Computed values

Task: estimate the r²SCAN with semicore states result for an In atom (bonded to 6 O at 2.10 to 2.31 Å) in amorphous form of In₂O₃ (defect-free, quenched sample 4) (remark: such values missed their lab check, which had only other elements; a learned potential made the glass).
Answer: C_Q (e²qQ/h) of ¹¹⁵In 169 MHz